DFT results

Crystal	Case	Theory	Shortest copper-silicon distance [Å]	Shortest copper-nickel distance [Å]	Increase in normal expansion over the pure, solute-free grain boundary [Å]
substitutional Cu (Ni site) at the (111) twin boundary of NiSi in the MnP structure	2.63 solute atoms per nm²	r²SCAN	2.38	2.58	0.04